cubic AlNiMnTi (F-43m), temp. 600 K by r2SCAN -> 50% quantile of the κL-weighted phonon frequency distribution for a 100 nm grain size 170 1/cm, 90% quantile of the κL-weighted phonon frequency distribution for a 100 nm grain size 269 1/cm
tetragonal FeNaAs (P4/nmm), temp. 300 K by r2SCAN -> 50% quantile of the κL-weighted phonon frequency distribution for a 100 nm grain size 76 1/cm, 90% quantile of the κL-weighted phonon frequency distribution for a 100 nm grain size 183 1/cm
tetragonal CoSr3ON2 (P4/mmm), temp. 300 K by r2SCAN -> 50% quantile of the κL-weighted phonon frequency distribution for a 100 nm grain size 94 1/cm, 90% quantile of the κL-weighted phonon frequency distribution for a 100 nm grain size 180 1/cm
AlVO4 (Cmcm), at 600 K by r2SCAN -> 50% quantile of the κL-weighted phonon frequency distribution for a 100 nm grain size 143 1/cm, 90% quantile of the κL-weighted phonon frequency distribution for a 100 nm grain size 354 1/cm
monoclinic Ca4Te2SeS (P2/m), temp. 300 K by r²SCAN+rVV10 -> 50% quantile of the κL-weighted phonon frequency distribution for a 100 nm grain size 65 1/cm, 90% quantile of the κL-weighted phonon frequency distribution for a 100 nm grain size 148 1/cm
monoclinic ZrAsO4F (C2/m), temp. 600 K by r2SCAN -> 50% quantile of the κL-weighted phonon frequency distribution for a 100 nm grain size 79 1/cm, 90% quantile of the κL-weighted phonon frequency distribution for a 100 nm grain size 429 1/cm
orthorhombic BaCsPS4 (Pnma), temp. 300 K by r²SCAN+rVV10 -> 50% quantile of the κL-weighted phonon frequency distribution for a 100 nm grain size 29 1/cm, 90% quantile of the κL-weighted phonon frequency distribution for a 100 nm grain size 100 1/cm
Mg2NiO3 (Immm), at 600 K by r²SCAN+U -> 50% quantile of the κL-weighted phonon frequency distribution for a 100 nm grain size 164 1/cm, 90% quantile of the κL-weighted phonon frequency distribution for a 100 nm grain size 404 1/cm
trigonal TiBr2 (P-3m1), temp. 300 K by r²SCAN+U+rVV10 -> 50% quantile of the κL-weighted phonon frequency distribution for a 100 nm grain size 58 1/cm, 90% quantile of the κL-weighted phonon frequency distribution for a 100 nm grain size 96 1/cm
orthorhombic TaRb3S4 (Pnma), temp. 300 K by r²SCAN+rVV10 -> 50% quantile of the κL-weighted phonon frequency distribution for a 100 nm grain size 30 1/cm, 90% quantile of the κL-weighted phonon frequency distribution for a 100 nm grain size 83 1/cm
tetragonal Ga2CoS4 (I-42m), temp. 300 K by r2SCAN -> 50% quantile of the κL-weighted phonon frequency distribution for a 100 nm grain size 74 1/cm, 90% quantile of the κL-weighted phonon frequency distribution for a 100 nm grain size 128 1/cm
La2Mo3O12 (C2/c), at 300 K by r2SCAN -> 50% quantile of the κL-weighted phonon frequency distribution for a 100 nm grain size 51 1/cm, 90% quantile of the κL-weighted phonon frequency distribution for a 100 nm grain size 291 1/cm
orthorhombic GaAgTeSe (I2_12_12_1), temp. 300 K by r²SCAN+rVV10 -> 50% quantile of the κL-weighted phonon frequency distribution for a 100 nm grain size 38 1/cm, 90% quantile of the κL-weighted phonon frequency distribution for a 100 nm grain size 98 1/cm
α-SnS (Pnma), temp. 300 K by r²SCAN+rVV10 -> 50% quantile of the κL-weighted phonon frequency distribution for a 100 nm grain size 58 1/cm, 90% quantile of the κL-weighted phonon frequency distribution for a 100 nm grain size 186 1/cm
tetragonal PtSr2N2 (I4/mmm), temp. 300 K by r2SCAN -> 50% quantile of the κL-weighted phonon frequency distribution for a 100 nm grain size 76 1/cm, 90% quantile of the κL-weighted phonon frequency distribution for a 100 nm grain size 156 1/cm
monoclinic SbAsP2 (Cm), temp. 300 K by r²SCAN+rVV10 -> 50% quantile of the κL-weighted phonon frequency distribution for a 100 nm grain size 62 1/cm, 90% quantile of the κL-weighted phonon frequency distribution for a 100 nm grain size 144 1/cm
tetragonal CrLaBaO4 (I4mm), temp. 300 K by r²SCAN+U -> 50% quantile of the κL-weighted phonon frequency distribution for a 100 nm grain size 78 1/cm, 90% quantile of the κL-weighted phonon frequency distribution for a 100 nm grain size 348 1/cm
monoclinic BaS2 (C2/c), temp. 300 K by r²SCAN+rVV10 -> 50% quantile of the κL-weighted phonon frequency distribution for a 100 nm grain size 53 1/cm, 90% quantile of the κL-weighted phonon frequency distribution for a 100 nm grain size 108 1/cm
orthorhombic CdBiS2Cl (Pnma), temp. 300 K by r2SCAN -> 50% quantile of the κL-weighted phonon frequency distribution for a 100 nm grain size 36 1/cm, 90% quantile of the κL-weighted phonon frequency distribution for a 100 nm grain size 138 1/cm
orthorhombic AuNa2RbO2 (Pnnm), temp. 300 K by r2SCAN -> 50% quantile of the κL-weighted phonon frequency distribution for a 100 nm grain size 49 1/cm, 90% quantile of the κL-weighted phonon frequency distribution for a 100 nm grain size 205 1/cm
GdAl3(BO3)4 (R32), at 600 K by r2SCAN -> 50% quantile of the κL-weighted phonon frequency distribution for a 100 nm grain size 138 1/cm, 90% quantile of the κL-weighted phonon frequency distribution for a 100 nm grain size 354 1/cm
ZnNi2O4 (I41/a), at 300 K by r²SCAN+U -> 50% quantile of the κL-weighted phonon frequency distribution for a 100 nm grain size 104 1/cm, 90% quantile of the κL-weighted phonon frequency distribution for a 100 nm grain size 266 1/cm
trigonal Mg2K2Si2O7 (P-31m), temp. 300 K by r2SCAN -> 50% quantile of the κL-weighted phonon frequency distribution for a 100 nm grain size 141 1/cm, 90% quantile of the κL-weighted phonon frequency distribution for a 100 nm grain size 431 1/cm
BaP10 (Cmc21), at 300 K by r2SCAN -> 50% quantile of the κL-weighted phonon frequency distribution for a 100 nm grain size 111 1/cm, 90% quantile of the κL-weighted phonon frequency distribution for a 100 nm grain size 210 1/cm